Simulation summary

AlInMgSeS3 (P1)
functional: HSE06
remark: doubtful: it includes the strain energy of another functional's geometry
E_mix (ref. MgInAlSe4 and MgInAlS4, both I-4): 2.390 meV/atom